Computed values

r2SCAN predicts that As substituting for Si at the Σ13 (510)[001] symmetric tilt grain boundary in diamond-cubic Si (substituting on the most compressed Si site, charge 0, one solute atom per 1.51 nm²) (remark: not checked against measurements; a carrier is delocalized, so it depends on the cell's size) has a solute segregation energy, referenced to a substitutional site in bulk Si (negative values favour segregation) of -0.22 eV.